Simulation summary

Crystal, Case, Functional, Remark, Base-10 logarithm of the unimolecular rate constant from the adsorbed state in s⁻¹ at 250 °C
amorphous SiO2 film surface with an areal OH density of 4.1/nm², "reaction O-[C3H9Si]* + Hf(NEtMe)4 → O-Hf(NEtMe)3* + [C3H9Si]NEtMe (Hf(NEtMe)4 = tetrakis(ethylmethylamido)hafnium) at a full inhibitor layer of (dimethylamino)trimethylsilane (bound by SiMe3(NMe2) + H* → SiC3H9* + C2H7N; 2.8 per nm²), less one molecule per cell,, 1.45 nm² cell, gas at 10 Pa", transition-state theory on HSE06-D3(BJ)//r2SCAN+rVV10, not checked against measurements; one patch of a glass that a learned potential made; the slab has a lower form; with estimated vibrations, -15.9